Computed values

GeSi3 in P-4m2, interstitial Ta, an ordered alloy
functional: HSE
shortest Ta–Si separation, defect charge +2: 2.49 Å
shortest Ta–Si separation, defect charge +1: 2.45 Å
shortest Ta–Si separation, defect charge 0: 2.44 Å